Simulation summary

Cd3Sb2O6 in P-1, #2 | r²SCAN | atomic volume: 16.1 A^3/atom
ZnBeTe2 in Cmmm | r²SCAN | atomic volume: 26.9 A^3/atom
La2IrO6 in P2_1/c, #14 | r²SCAN | atomic volume: 14.7 A^3/atom
Ca9As2S6 in P-31m | r²SCAN | atomic volume: 25.9 A^3/atom